r²SCAN+U run on CoCrV4O12 (#1) finished: magnetisation = 0.049 T
r²SCAN+rVV10 run on C14H10CuN2O8 (#2) finished: magnetisation = 0.037 T
r2SCAN run on Co4NiPt5 (#123) finished: magnetisation = 0.97 T, spin polarisation at Fermi level = -63 %
r2SCAN run on Y2ScIn (#123) finished: magnetisation = 0.19 T, spin polarisation at Fermi level = 68 %
r2SCAN run on NbFe4Zn (#216) finished: magnetisation = 1.08 T, spin polarisation at Fermi level = 32 %
r²SCAN+rVV10 run on Cs3Li2PuCl9 (P-3m1) finished: magnetisation = 0.11 T
r2SCAN run on Ba3Sr2Au2 (#12) finished: magnetisation = 0.014 T, spin polarisation at Fermi level = 20 %
r2SCAN run on RhPdPtCu (#99) finished: magnetisation = 0.39 T, spin polarisation at Fermi level = -27 %
r2SCAN run on Gd2Ru2Ir3B4 (Fmmm) finished: magnetisation = 1.05 T, spin polarisation at Fermi level = 45 %
r2SCAN run on CaCo4Sn4Ge2 (#121) finished: magnetisation = 0.022 T, spin polarisation at Fermi level = 23 %
r2SCAN run on CeAu2In4 (#62) finished: magnetisation = 0.038 T, spin polarisation at Fermi level = 7 %
r2SCAN run on Sc6Fe2Ag (#71) finished: magnetisation = 0.042 T, spin polarisation at Fermi level = -32 %
r2SCAN run on Co5Ga (#12) finished: magnetisation = 1.49 T, spin polarisation at Fermi level = -59 %
r2SCAN run on Co6GaB2 (#71) finished: magnetisation = 0.99 T, spin polarisation at Fermi level = -46 %
r2SCAN run on Co7B3 (#186) finished: magnetisation = 1.24 T, spin polarisation at Fermi level = -46 %
r2SCAN run on NaLiYb2F8 (Cmcm) finished: magnetisation = 0.16 T
r2SCAN run on Co2Pt2GeSi (#99) finished: magnetisation = 0.26 T, spin polarisation at Fermi level = -72 %
r²SCAN+U run on Rb2NaMoF6 (Fm-3m) finished: magnetisation = 0.22 T
r2SCAN run on Nb3Co4Ga2 (#164) finished: magnetisation = 0.47 T, spin polarisation at Fermi level = 85 %
r²SCAN+U run on Rb2Co(H2P2O7)2·2H2O (#2) finished: magnetisation = 0.094 T
r2SCAN run on CuZnS2 (P-4m2) finished: magnetisation = 0.020 T, spin polarisation at Fermi level = 4 %
r2SCAN run on Na3Cr2PaSe6 (#12) finished: magnetisation = 0.34 T, spin polarisation at Fermi level = 100 %
r2SCAN run on MgPtNbO6 (P42nm) finished: magnetisation = 0.12 T, spin polarisation at Fermi level = -82 %
r2SCAN run on Ru4CuGa5 (#123) finished: magnetisation = 0.029 T, spin polarisation at Fermi level = -15 %